| Formula | Space group | Case | Method | Remark | Result |
|---|---|---|---|---|---|
| monoclinic ZrO₂ | - | Sc–Ga complex (Sc_Zr–Ga_Zr), charge -1, spin 1/2, about C1 symmetry, nucleus: Zr with 7 O at 2.05 to 2.27 Å, 3.68 Å from the atom with the most spin | DD-PBE0 on HSE06 geometries | this charge is never the stable one | quadrupole interaction constant eQV_zz/h for zirconium-91 -24.5 MHz; net spin within the atom's Voronoi cell -0.001 electrons |
| HfZrO4 | Pc | W on Hf's site next to interstitial H, polar orthorhombic phase, Hf and Zr in alternate (001) planes, charge 0, spin 1/2, about C1 symmetry, nucleus: Zr with 7 O at 2.04 to 2.26 Å, 3.49 Å from the atom with the most spin | PBEsol on HSE06 geometries | not checked against measurements | quadrupole interaction constant eQV_zz/h for zirconium-91 21.9 MHz |